Computed values

Task: estimate the r²SCAN result for a Fe-for-Cu substitution (Fe_Cu) (site 1 of 2) in famatinite Cu3SbS4 (space group I-42m, #121) (on 1 of 12 sublattice sites).
Answer: density of states N(E) averaged over approximately E_F ± 0.4 eV 0.279 states/eV per atom, near-E_F spin polarization -0.20 %, net spin magnetic moment per cell 3.828 μB and maximum spin magnetic moment on a single atom 3.279 μB

Q: What does PBEsol+DMFT give for a (100) film of Mn4GaAl (about 8 Å thick ({110} on the underlying tetragonal axes), with Si for the outermost Al)?
A: The highest long-lived on-site d-electron moment in the paramagnetic (PM) phase is 1.464 μB, the largest unscreened (instantaneous) d-shell local moment is 2.508 μB and the ratio of the quasiparticle effective mass to the band mass is 2.350.

Q: What does PET-OMat-S (machine-learned potential) give for the (001) face of VCoAs (space group Pnma, #62) (13.7 Å slab)?
A: The γ_surf is 1.88 J m⁻².

Task: estimate the r²SCAN result for MnRhCoGe (space group F-43m, #216).
Answer: E_f -0.43 eV per atom

Q: What does rev-vdW-DF2 give for a neutral vacant Tl site (Va_Tl) (site 2 of 2) in AuTlSb (space group Pna2_1, #33) (24-atom cell, μ_i = μ_i(pure element)) (remark: doubtful: it includes the strain energy of another functional's geometry)?
A: The defect formation enthalpy ΔH_f is 0.75 eV.

Task: estimate the LDA (VWN) result for a neutral Au-on-Ni antisite in Mg4NiAu2 (space group R-3m) (28-atom cell).
Answer: density of states N(E) averaged over approximately E_F ± 0.4 eV 0.341 states/eV per atom

Task: estimate the LDA result for the (11-20) face of Mg3Hf2 (space group R-3m, #166) (11.1 Å slab).
Answer: electron work function 3.05 eV

Q: What does PBEsol give for Ti substituting for Zr in ScZr4 (space group C2/m) (1 in 24)?
A: The ΔE_sub is 0.22 eV.

Q: What does HSE12 give for a Ga-for-Ge substitution (Ga_Ge) (3-fold site) in Co2Hf3Ge4 (space group C2/m, #12) (on 1 of 16 sublattice sites) (remark: doubtful: the cells may be in different spin or electronic states, so their differences needn't come from the stated change)?
A: The density of states N(E) averaged over approximately E_F ± 0.4 eV is 0.260 states/eV per atom and the net spin magnetic moment per cell is 12.84 μB.

Task: estimate the r²SCAN+rVV10 result for Nb3B2 (space group P4/mbm).
Answer: density of states N(E) averaged over approximately E_F ± 0.4 eV 0.302 states/eV per atom

Task: estimate the MS-PBEl result for neutral antisite Y on the Ga sublattice (Y_Ga) (8-fold site) in Y2Pt4InGa3 (space group P-4m2, #115) (30-atom cell, μ_i = μ_i(pure element)) (remark: doubtful: it includes the strain energy of another functional's geometry).
Answer: defect formation enthalpy ΔH_f 0.18 eV

Task: estimate the r²SCAN+D3(BJ) result for a Se-for-S substitution (Se_S) (site 2 of 4) in Nb2MoVS8 (space group P-6m2, #187) (on 1 of 24 sublattice sites).
Answer: ΔE_sub 0.38 eV

Task: estimate the PBEsol result for neutral antisite vanadium on the W sublattice in VWCr2 (space group P4/mmm, #123) (32-atom cell, μ_i = μ_i(pure element)).
Answer: defect formation enthalpy ΔH_f -0.20 eV

Q: What does LDA give for a Zn-for-Li substitution (Zn_Li) in Li2MnBr4 (space group Cmmm, #65) (on 1 of 8 sublattice sites)?
A: The net spin magnetic moment per cell is 19.01 μB and the maximum spin magnetic moment on a single atom is 4.562 μB.

Q: What does HSE06 give for the (100) face of MgCe2Cu2 (space group P4/mbm, #127) (3.9 Å slab)?
A: The electron work function is 2.80 eV.

Task: estimate the r²SCAN result for La3Ir (space group Pnma, #62).
Answer: density of states N(E) averaged over approximately E_F ± 0.4 eV 1.119 states/eV per atom

Q: What does HSE06 give for a Re-for-Ta substitution (Re_Ta) in wolframite-type ScTaO4 (space group P2/c, #13) (on 1 of 4 sublattice sites) (remark: doubtful)?
A: The ΔE_sub is 5.90 eV.

Q: What does HISS give for the (110) face of FeCoNi3 (space group I4mm, #107) (5.2 Å slab) (remark: doubtful: the cells may be in different spin or electronic states, so their differences needn't come from the stated change)?
A: The density of states N(E) averaged over approximately E_F ± 0.2 eV is 0.122 states/eV per atom, the near-E_F spin polarization is 74.55 % and the maximum spin magnetic moment on a single atom is 3.392 μB.

Task: estimate the MACE-MPA-0 (machine-learned potential) result for neutral antisite Ru on the Ta sublattice (Ru_Ta) in TaMnRuGa (space group F-43m, #216) (32-atom cell, μ_i = μ_i(pure element)).
Answer: defect formation enthalpy ΔH_f 2.03 eV

Task: estimate the PBEsol result for NbW2Mo3 (space group Cmmm, #65).
Answer: cell volume per atom 15.8 Å³/atom

Q: What does PBEsol give for Ta6WC7 (space group P-1, #2) (remark: doubtful: it relaxed to a cell whose proportions differ from the given one's by over 8%)?
A: The density of states N(E) averaged over approximately E_F ± 0.4 eV is 0.339 states/eV per atom.

Q: What does AM05 give for an Au-for-Rh substitution (Au_Rh) in Y2IrRh (space group P4/mmm, #123) (on 1 of 8 sublattice sites)?
A: The density of states N(E) averaged over approximately E_F ± 0.4 eV is 0.458 states/eV per atom.

Q: What does optB88-vdW give for the (100) face of Ir5Rh4 (space group I4/mmm, #139) (16.1 Å slab)?
A: The electron work function is 4.82 eV.

Q: What does N12 give for PtNiO2 (space group R-3m) (remark: not the ground state)?
A: The density of states N(E) averaged over approximately E_F ± 0.2 eV is 0.484 states/eV per atom, the avg. Fermi velocity v_F is 3.578 10⁵ m/s, the near-E_F spin polarization is 64.74 % and the maximum spin magnetic moment on a single atom is 0.823 μB.

Task: estimate the LDA result for a neutral vacant Se site (Va_Se) (next to 1 Sn and 2 Ta) in TaSn2S4Se2 (space group P1, #1) (calculated in a cell of 36 atoms).
Answer: density of states N(E) averaged over approximately E_F ± 0.4 eV 0.282 states/eV per atom

Q: What does rev-vdW-DF2 give for a neutral vacant Se site (Va_Se) (site 4 of 4) in TiSnPt2Se8 (space group C2/m, #12) (24-atom cell, μ_i = μ_i(pure element)) (remark: doubtful: it includes the strain energy of another functional's geometry)?
A: The defect formation enthalpy ΔH_f is 1.10 eV.

Q: What does PBEsol give for MgZn3Mo4O16 (space group C2, #5) (remark: doubtful: two programs disagree under PBEsol)?
A: The direction-averaged hole mass m_h (harmonic mean) is 2.175 mₑ.

Task: estimate the PET-OMAD-S (machine-learned potential) result for LaRu2SiAs (space group I4mm, #107) (remark: without LO-TO splitting).
Answer: highest optical phonon frequency at Γ 373 1/cm

Task: estimate the r²SCAN result for a film, in (110) orientation, of Co2Pt2NiAl (thickness t ≈ 8 Å).
Answer: density of states N(E) averaged over approximately E_F ± 0.2 eV 0.723 states/eV per atom, near-E_F spin polarization -38.99 % and maximum spin magnetic moment on a single atom 2.281 μB

Task: estimate the HSE06 result for ordered Sr2Al0.5Ga2.5 (space group Amm2, #38).
Answer: density of states N(E) averaged over approximately E_F ± 0.4 eV 0.461 states/eV per atom

Task: estimate the r²SCAN+D3(BJ) result for Al3PAs2 (space group I-4m2, #119).
Answer: median optical transition energy 5.039 eV

Task: estimate the r²SCAN result for the (010) face of In4HgTe3 (space group P2/c, #13) (8.7 Å slab).
Answer: γ_surf 0.30 J m⁻²